Calculated properties

r2SCAN+rVV10 gives tricarbonyl(trimethylenemethane)ruthenium adsorbed on a full inhibitor layer of 2,2,6,6-tetramethyl-3,5-heptanedione (enol) (bound by Hthd → C11H19O2* + ½ H2; 1.7 per nm²), less one molecule per cell, on bare TiN(100) slab (simulation cell cross-section 1.78 nm²) (remark: its electronic state is in doubt) a nearest-neighbour distance from the molecule's O to surface Ti of 2.15 Å, a nearest-neighbour distance from the molecule's C to surface Ti of 2.13 Å, a Ru height of the precursor above the pristine layer's top heavy atom of -2.2 Å and a Bader net charge of the adsorbate of -1.20 e.